Computed values

adsorbate-free RuO₂(110), ordered monolayer of the sulfonic acid C8H18O3S (R-SO3H → RSO3* + H*, R = octyl, H* on a surface anion), coverage 3.4 molecules nm⁻², 2 per surface cell by rev-vdW-DF2 (remark: this kind of calculation missed its lab check; r2SCAN+rVV10's magnetism here may be an artefact; without spin, though the layer may be magnetic) → monolayer thickness (from the uncoated surface's top atom to the molecules', not counting H) 8.1 Å